Calculated properties

KPrF<sub>4</sub> [Pnma] by r2SCAN meta-GGA => G-modulus 30.0 GPa, Young's modulus of elasticity 77.9 GPa, Poisson's coefficient ν 0.30, crystallographic density D<sub>x</sub> 4.61 g/cc, bulk modulus 61.7 GPa, universal anisotropic index 0.36